Simulation summary

r2SCAN+rVV10 predicts that CoFeO2(OH)2 in C2/m has a magnetic moment per atom of 0.0 μ_B/atom.
DFT-PBEsol predicts that LaSb9As in P4/nmm has a magnetic moment per atom of 0.0 μ_B/atom.
r2SCAN+U predicts that LiCr(TeO3)2 in P3 has a magnetic moment per atom of 0.0 μ_B/atom.
DFT (r2SCAN) predicts that MgPt6Al in Fm-3m has a magnetic moment per atom of 0.0 μ_B/atom.
DFT (r2SCAN) predicts that K5Fe8Te10 in I4/m has a magnetic moment per atom of 0.0 μ_B/atom.
DFT (r2SCAN) predicts that Zn2Be11S12 in C2/c has a magnetic moment per atom of 0.0 μ_B/atom.
DFT (r2SCAN) gives Zn3Al in Pm-3m a magnetic moment per atom of 0.0 μ_B/atom.
DFT (r2SCAN) predicts that BiTa3S6 in P63/mcm has a magnetic moment per atom of 0.0 μ_B/atom.
DFT (r2SCAN) gives rock-salt SnP in Fm-3m a magnetic moment per atom of 0.0 μ_B/atom.
DFT (r2SCAN) gives Ba6Mg23Si in Fm-3m a magnetic moment per atom of 0.0 μ_B/atom.
DFT-PBEsol gives LaSn6Ru3IrTe6 in R-3 a magnetic moment per atom of 0.0 μ_B/atom.
hybrid DFT (HSE06) gives ZrSnTe3 in C2/m a magnetic moment per atom of 0.0 μ_B/atom.
DFT (r2SCAN) predicts that SiB2S3 in R-3 has a magnetic moment per atom of 0.0 μ_B/atom.
rev-vdW-DF2 gives SrZnOSe in P63mc a magnetic moment per atom of 0.0 μ_B/atom.
r2SCAN+rVV10 gives NaYMg2Cd4Te8 in P-3m1 a magnetic moment per atom of 0.0 μ_B/atom.
DFT (r2SCAN) gives Ni6Zr7S14 in P3 a magnetic moment per atom of 0.0 μ_B/atom.
r2SCAN+rVV10 predicts that NaAgZnSiS4 in Pc has a magnetic moment per atom of 0.0 μ_B/atom.
r2SCANh predicts that TiW3O8 in P63mc has a magnetic moment per atom of 0.0 μ_B/atom.
r2SCAN+D4 predicts that W4P3Te2 in R3m has a magnetic moment per atom of 0.0 μ_B/atom.
DFT (r2SCAN) predicts that ScVB3 in Cmcm has a magnetic moment per atom of 0.0 μ_B/atom.
r2SCAN+rVV10 predicts that LiTaN2 in R-3m has a magnetic moment per atom of 0.0 μ_B/atom.
DFT (r2SCAN) predicts that Hf3Se4 in P63/m has a magnetic moment per atom of 0.0 μ_B/atom.
DFT (r2SCAN) predicts that NdAlO3 in R-3c (remark: 4f moments left out) has a magnetic moment per atom of 0.0 μ_B/atom.
DFT (r2SCAN) predicts that PtAuInBi in P-6m2 has a magnetic moment per atom of 0.0 μ_B/atom.